Formula & Symmetry & Theory & Result \\
\hline
monoclinic potassium zinc indium chloride (KZnInCl$_{4}$) & P2$_{1}$/m, no. 11 & r2SCAN + SOC & valence spin splitting 0.00 meV; valence spin splitting coefficient α 0.00 eV Å; conduction spin splitting 0.00 meV; conduction spin splitting coefficient α 0.00 eV Å \\
cubic HfFeNiAl intermetallic & F$\bar{4}$3m, no. 216 & r2SCAN meta-GGA & electrons per atom (filled shells, Al 3p) 2.5; band centre from the Fermi level (filled shells, Al 3p) -3.23 eV \\
monoclinic Li$_{2}$W(PO$_{4}$)$_{2}$ & P2$_{1}$/c, no. 14 & r2SCAN+U & mean Bader charge (Li) 0.91 e; mean Bader charge (W) 2.62 e; mean Bader charge (P) 3.89 e; mean Bader charge (O) -1.53 e \\
monoclinic cesium cadmium thorium oxide (Cs$_{2}$CdThO$_{4}$) & P2/m, no. 10 & r2SCAN meta-GGA & computed band gap 2.81 eV \\
cubic manganese oxide (MnO$_{2}$) & Fd$\bar{3}$m, no. 227 & r2SCAN+U & electron effective mass 1.10 m_e \\
orthorhombic Mg$_{14}$MnZn intermetallic & Amm2, no. 38 & r2SCAN meta-GGA & quadrupole coupling size (Zn) 3.90 MHz; highest NQR line (Zn) 1.14 MHz \\
rhombohedral Y$_{8}$As$_{3}$TeSe$_{4}$ & R$\bar{3}$m, no. 166 & r2SCAN+rVV10 & interband ε2 (3 eV) 4.8; interband ε2 (5 eV) 8.2 \\
orthorhombic La$_{3}$SiTe$_{2}$ & Immm, no. 71 & r2SCAN+rVV10 & permittivity at 633 nm (ε1) 6.4; permittivity at 633 nm (ε2) 6.8 \\